Crystal; Space group; System; Functional; Result
RbHS; P21/m; -; a calculation of effective masses (r2SCAN on HSE06's structure, without spin-orbit coupling); "average effective mass of holes with the r²SCAN functional 2.17 mₑ; electron density-of-states effective mass 0.41 mₑ; smallest principal value of the conduction-band effective mass tensor 0.39 mₑ; m*_e along the heaviest axis 0.48 mₑ; energy of the next band above the CBM at the same k-point, relative to the CBM 0.66 eV; valence-band DOS effective mass 2.37 mₑ"
ZnAgAsO4; I-4; -; r²SCAN; net magnetization 0.00 μ_B/atom
MgGeP2O8; C2/m; temperature: 300; r²SCAN; "lattice thermal conductivity along the most conductive direction at 300 K (BTE, r2SCAN) 14.03 W m⁻¹ K⁻¹; r2SCAN phonon thermal conductivity κ_ph in the direction of poorest heat conduction at 300 K 5.02 W m⁻¹ K⁻¹; ratio of the largest to the smallest principal lattice thermal conductivity at 300 K calculated with r2SCAN 2.8; mean κ_lat at 300 K with no phonon–isotope scattering (r2SCAN phonon BTE) 10.36 W m⁻¹ K⁻¹; r2SCAN Boltzmann-equation mean phonon linewidth relative to frequency at 300 K 1.6 %; cutoff MFP giving half of the total lattice thermal conductivity at 300 K by the BTE with the r2SCAN meta-GGA 31.6 nm"
Rh2BeO4; Fd-3m; -; r²SCAN; volume 9.6 Å³ per atom